Simulation summary

We ran DFT (PBE) on NaVSe2 [P2/c] and found that its E_form is -0.87 eV per atom.
When tetragonal LiCoSe [P4/nmm] is calculated with r2SCAN+rVV10, the E_form is -0.60 eV per atom.
When triclinic Cs4Pb3P4S15 [P1] is calculated with r2SCAN meta-GGA, the E_form is -0.83 eV per atom.
We ran DFT (PBE) on ScTiAs [I4/mmm] and found that its E_form is -0.99 eV per atom.
When tetragonal InGa4As4P [I-4] is calculated with r2SCAN meta-GGA, the E_form is -0.44 eV per atom.
We ran DFT (PBE) on orthorhombic Na3CrO3N [Pmn21] and found that its E_form is -1.50 eV per atom.
When tetragonal MgIn [P4/mmm] is calculated with DFT (PBE), the E_form is -0.10 eV per atom.
When tetragonal Tc2Si [I4/mmm] is calculated with r2SCAN meta-GGA, the E_form is -0.43 eV per atom.